Within r2SCAN meta-GGA, K2PaF7 (space group C2/c) is found to have an elastic stiffness constant C11 of 72.6 GPa, an elastic stiffness constant C12 of 26.5 GPa, an elastic stiffness constant C13 of 31.3 GPa, an elastic stiffness constant C22 of 62.4 GPa, an elastic stiffness constant C23 of 18.0 GPa and an elastic stiffness constant C33 of 76.7 GPa.
Sc2Pt3Si5 (space group No. 72) was studied in r2SCAN meta-GGA, where its absorptive part of the interband relative permittivity at 0.5 eV equals 47, its absorptive part of the interband relative permittivity at 0.75 eV equals 27, its absorptive part of the interband relative permittivity at 1 eV equals 28, its absorptive part of the interband relative permittivity at 1.25 eV equals 29, its absorptive part of the interband relative permittivity at 1.5 eV equals 24 and its absorptive part of the interband relative permittivity at 2 eV equals 21.